reaction Ru(dmbd)(CO)3* → Ru(dmbd)(CO)2* + CO* on Ru(10-15) precovered with 5.9 NH per nm², 1.69 nm² cell, dmbd: 2,3-dimethylbutadiene by harmonic transition-state theory on RPBE//rev-vdW-DF2 (remark: the layer rearranges into a higher form than its reference, and a lower one may exist; an adsorbed state may be short-lived; the barrier may be far too high, as the path may not begin at the reactant's lowest pose; the search may have missed a lower arrangement of the layer; the barrier may be far too high, as the top wasn't joined to the reactant; no saddle, as the path falls straight to the products; may be too fast, as any rise to the separated fragments isn't counted) → log10(k_1/s⁻¹), forward step, T = 200 °C 12.2, log10(k_1/s⁻¹), forward step, T = 300 °C 12.4, log10(k_1/s⁻¹), forward step, T = 400 °C 12.6
cyclo[CCCH2CH2CH(O)CCH2CH](ads) + O(ads) → cyclo[CCCH2CH2CH(O)CCHCH](ads) + OH(ads) on Ir(100) by harmonic transition-state theory on RPBE//rev-vdW-DF2 → log10 of the forward rate coefficient in s⁻¹ per surface site at 200 °C, for unit coverages of the reactants 2.0, log10 of the forward rate coefficient in s⁻¹ per surface site at 300 °C, for unit coverages of the reactants 4.0, log10 of the forward rate coefficient in s⁻¹ per surface site at 400 °C, for unit coverages of the reactants 5.3, log₁₀(k_−1/s⁻¹), reverse step, per site with θ = 1 for each reacting adsorbate, T = 300 °C 1.8
the reaction CH3OH* → CH2OH* + H* on Rh(211) precovered with 2.8 CH2CHCH2 per nm², 1.07 nm² cell by harmonic transition-state theory on RPBE//rev-vdW-DF2 (remark: the reactant is unbound in this method, so this means little) → log10(k_1/s⁻¹), forward step, T = 200 °C 3.8, log10(k_1/s⁻¹), forward step, T = 300 °C 5.3, log10(k_1/s⁻¹), forward step, T = 400 °C 6.4